First-principles data

Q: What does HSE06 give for SrCaTi2O6 (Ama2)?
A: The net moment is 0.00 μB per atom.

Task: estimate the r2SCAN+rVV10 result for Rb₆Te₄Zn (P6₃mc, hexagonal).
Answer: lowest optical vibration at Γ 35 cm⁻¹, highest vibration at Γ, with the longitudinal shift 154 cm⁻¹ and mean frequency of the polar vibrations 83 cm⁻¹

Q: What does r2SCAN+rVV10 give for O₆SiTh₂ (C2, monoclinic)?
A: The lowest optical vibration is 103 cm⁻¹, the highest vibration at Γ, with the longitudinal shift is 1098 cm⁻¹ and the total width of the hyperbolic ranges is 478 cm⁻¹.

Q: What does r2SCAN+rVV10 with independent particles and HSE06's gap, at long wavelengths give for In2ZrBr3Cl3 (R3)?
A: The long-wave birefringence by independent particles is 0.063 and the long-wave refractive index by independent particles is 2.17.

Q: What does HSE06 give for Ag₂Se₄W (I4̄2m, tetragonal)?
A: The calculated band gap is 1.61 eV.

Q: What does strained cells' stresses (r2SCAN) give for IrLiS₂ (P3̄m1, trigonal) (temperature: 300, bands: hse06, carriers: holes, doping: 19)?
A: The longitudinal modulus, as AMSET was given it is 143 GPa.

Q: What does r2SCAN+rVV10 give for SrSn2Se4 (Ama2) (temperature: 300)?
A: The share of the heat-carrying phonons' scattering that is by four-phonon collisions at 300 K by the Boltzmann equation in r2SCAN is 15 % and the free path beyond which half of the heat is carried at 300 K by the Boltzmann equation in r2SCAN is 4.3 nm.

Task: estimate the r2SCAN+D4 result for BiSBr (P3m1).
Answer: mean electron mass 0.56 electron masses